Computed values

MeOH adsorbed on bare monoclinic ZrO2(001) (coverage 0.93 per nm², reacted: split into CH3O (on Zr) and H (on O), 1 O-H bond opened) was studied in rev-vdW-DF2//r²SCAN+rVV10 (remark: the surface is metastable, as it has a lower form; other products may be lower), where its reactive adsorption energy relative to the gas-phase molecule (negative = exothermic) equals -2.15 eV. Within r2SCAN, Pd_i in LiNbO3-type lithium tantalate (remark: the guest may have taken a host atom's site) is found to have a d_min(Pd–O), q = +4 of 1.99 Å, a d_min(Pd–O), q = +3 of 2.04 Å, a d_min(Pd–O), q = +2 of 2.17 Å, a d_min(Pd–O), q = +1 of 2.12 Å and a d_min(Pd–O), q = 0 of 2.05 Å. wurtzite AlN with Mg on 12.5% of the cation sites and Zr on 12.5% of the cation sites, with the dopants confined to every second basal plane (stress-free, Al36Mg6Zr6N48 cell, uniform polarization reversal through the layered hexagonal structure) was studied in PBEsol (remark: the same calculation in r2SCAN+rVV10 missed its lab check; real films switch at far lower fields), where its Ec,int from the path's maximum slope, forward direction equals 19.0 MV/cm and its homogeneous-switching coercive field from the path's steepest slope, backward equals 19.0 MV/cm. The removal of one surface atom as RhCl(g) on Cl/Rh(100) with 20.9 Cl atoms nm⁻² adsorbed on the originally clean surface (cell area 1.15 nm²) was studied in RPBE//r²SCAN+rVV10 (remark: not checked against measurements; a rebuilt layer, which a real surface needn't reach; an upper bound; r2SCAN+rVV10's magnetism here may be an artefact), where its ΔE_rem (minimum over sites found, any ligands supplied by the surface) equals 3.36 eV. Nb on Hf's site in HfN (space group Fm-3m) was studied in r2SCAN (remark: not checked against measurements), where its dissolution energy of Nb with elemental bulk Nb and Hf as reference states equals 1.23 eV. an interfacial N dangling bond backed by two Si and one Ga, with H added, in Si3N4 on the polar faces of Al0.25Ga0.75N (interface 1, a-Si3N4 on the metal face of Al0.25Ga0.75N(0001), 1.3 Å into the Si3N4) was studied in r2SCAN (remark: one site in one model; a lower structure may be missing; not checked against measurements), where its passivation energy referenced to molecular H2 (negative = exothermic, EF at mid-gap of Al0.25Ga0.75N) equals -1.39 eV. SiH2CH3 on Co/Si-terminated CoSi(100) with 4.3 preadsorbed PF3 per nm² (A = 1.17 nm²) was studied in rev-vdW-DF2 (remark: this method missed its lab check on clean surfaces), where its ΔEf (vs. CH4(g), SiH4(g), H2(g)) equals -0.54 eV and its ΔE_ads relative to the clean surface (positive = weaker adsorption) equals 0.49 eV. The reaction Si-O + H2 → Si-H + H-O of one molecule with one Si-O bond in ZrSiO4 (amorphous) (scission of one typical 1.65 Å bond, first shell of attacked Si: 4 O, of departing O: 1 Si + 2 Zr, O-centered angles involving this bond 98° and 139°) was studied in r²SCAN+rVV10 (remark: a learned potential made the glass), where its zero-point contribution to the precursor-state energy (referenced to the gas-phase molecule and pristine glass) equals 0.16 eV. Within DD-PBE0 on HSE06 geometries, Mo_Ti in antiferrodistortive strontium titanate (charge 0, spin 1, about C4h symmetry, nucleus: O with 1 Mo at 1.96 Å, 1 Ti at 1.97 Å and 2 Sr at 2.70 to 2.71 Å, 1.96 Å from the atom with the most spin, mean of 4 alike) (remark: some of the distortion may be the host's own) is found to have an isotropic ¹⁷O hyperfine constant A_iso of 1.66 MHz, an electron–nuclear dipolar coupling constant T for ¹⁷O (A∥ = A_iso + 2T) of -2.88 MHz, a ¹⁷O quadrupole coupling constant of -1.18 MHz and a spin-up minus spin-down electron count in the atom's Voronoi cell of 0.040 electrons. a single Pt adatom on monolayer MoS2 under 3% of biaxial tension was studied in transition-state theory on r²SCAN+rVV10 (remark: this method missed its lab check on barriers), where its hopping rate per path in the easiest direction at 25 °C equals 10 s⁻¹, its hopping rate per path in the easiest direction at 100 °C equals 1900 s⁻¹, its hopping rate per path in the easiest direction at 250 °C equals 750000 s⁻¹ and its hopping rate per path in the easiest direction at 400 °C equals 2e+07 s⁻¹. Within HSE06, Y_Hf-Y_Hf in hafnium oxide (space group No. 29) (charge -1, spin 1/2, about C1 symmetry, nucleus: Y with 8 O at 2.15 to 3.02 Å, part of the defect, 2.38 Å from the atom with the most spin) (remark: this charge is never the stable one; the electron may be partly the host's own; the isotropic part lacks core polarization) is found to have a smallest-magnitude principal value of the ⁸⁹Y hyperfine tensor of 0.22 MHz, an intermediate-magnitude principal component of A(⁸⁹Y) of 1.80 MHz and a ⁸⁹Y principal hyperfine coupling constant (largest in magnitude) of 1.91 MHz. Within DD-r²SCAN, V_Mg in magnesium oxide (space group No. 225) (total magnetization (μB): 3 for q = +1, 2 for q = 0) (remark: such values missed their lab check) is found to have a Franck–Condon shift dFC in charge state +1, from the geometry of charge state 0 of 1.29 eV, a Huang-Rhys parameter for charge state +1, from the relaxed geometry of charge state 0 of 20, a ħω_eff, charge state q = +1, along the +1/0 configuration coordinate of 56 meV, a Franck–Condon shift dFC in charge state 0, from the geometry of charge state +1 of 1.41 eV, a Huang-Rhys parameter for charge state 0, from the relaxed geometry of charge state +1 of 21 and a ħω_eff, charge state q = 0, along the +1/0 configuration coordinate of 62 meV. Within r²SCAN+rVV10, the band of the Si-O stretch of OH bonded to Si (mixed with the motion of the slab's own bonds; Si-O stretch of O bonded to Mo and Si; the lower in wavenumber of 2 such; 5 modes per cell) at the reacting site after the step O-H* + O-MoCl4* → (O)2MoCl3* + HCl (earlier: MoCl5 binds at O-H and loses Cl as HCl) on amorphous SiO2 with 4.1 OH/nm² (simulation cell of 1.5 nm²) (remark: such values missed their lab check in r2SCAN+rVV10; one small patch, and a learned potential made the glass; the product may have lower forms) is found to have a harmonic vibrational frequency (intensity-weighted average) of 973 cm⁻¹ and a harmonic frequency ω of the deuterated analog (D for H) of 926 cm⁻¹. the reaction MoO2(acac)2* → MoO2(CH3C(O)CC(CH3)O)(acac)* + H* on Mo(110) precovered with 4.6 H per nm² (1.75 nm² cell, acac: acetylacetonate) was studied in rev-vdW-DF2 (remark: this method missed its lab check on clean surfaces' barriers; an adsorbed state may be short-lived), where its reaction barrier measured from the adsorbed reactant equals 0.70 eV. Within HSE06, O_i-In_Si in diamond cubic silicon (space group No. 227) (total magnetization (μB): 0 for q = +1, 1 for q = 0) is found to have a (0/+1) defect level above the top of the valence band of 0.11 eV and a (0/+1) defect level below the bottom of the conduction band of 1.03 eV. A Zn atom (bonded to 5 O at 1.94 to 2.35 Å) in amorphous In-Ga-Zn oxide (In:Ga:Zn = 1:2:1) (defect-free, quenched sample 8) was studied in HSE06 on r²SCAN geometries (remark: such values missed their lab check; a learned potential made the glass), where its ⁶⁷Zn quadrupole coupling constant (C_Q) equals 24.0 MHz.